formula; space group; method; shear modulus μ [GPa]; Young modulus [GPa]
BiCs2F6K; I4/m, tetragonal; r²SCAN+rVV10; 9; 26
half-Heusler NiSbTi; -; r²SCAN; 66; 170